Simulation summary

Na2LiTaS4 [No. 111] / DFT (LDA) (remark: doubtful) / hole mass (harmonic mean over directions): 3.130 m_e
Ag2Cu2InSn [No. 107], in the Pd2Cu2InSn lattice / DFT-HSE06 (remark: without LO-TO splitting) / highest zone-center phonon frequency: 216 cm-1
PSeCl [P3m1] / rVV10 / formation energy: -0.29 eV/atom
MoPt2-type VPt2 [No. 71], -0.75% (010) biaxial strain / DFT-r2SCAN (remark: without LO-TO splitting) / highest zone-center phonon frequency: 232 cm-1
SrNi2Ge [No. 194] / DFT-r2SCAN / density: 6.059 g/cm³ / mean distance to the nearest neighbour: 2.531 Å / lattice constant a: 4.097 Å / lattice constant c: 10.47 Å / mean distance from the Sr site to its 8 nearest neighbours: 3.202 Å
GaAlAs2 [P3m1] / DFT-r2SCAN / calculated smallest direct gap: 1.196 eV
In4SnSb [P4mm] / DFT-HSE06 / density of states within about 0.2 eV of the Fermi level: 0.407 states/eV per atom
rock salt baria [No. 225], +1.6% [001] uniaxial strain / DFT-HSE06 / calculated band gap: 3.27 eV; vs lab value: unstrained BaO (Fm-3m): band gap = 4.2 eV (single crystal)
Rb5AgSOTe [No. 99] / AM05 / mean electronic relative permittivity: 3.296 / long-wavelength refractive index (mean over directions): 1.815
BaCdCu2Zn [No. 22] / DFT (LDA) / density of states within about 0.4 eV of the Fermi level: 0.504 states/eV per atom
ScGe2GaSeS4 [Cm], on the lattice of ScGe2SbSeS4 / DFT (LDA) / calculated smallest direct gap: 0.840 eV
Fe5Ga [No. 12], +1.6% [010] uniaxial strain / DFT-PBEsol / volume: 11.4 Å³/atom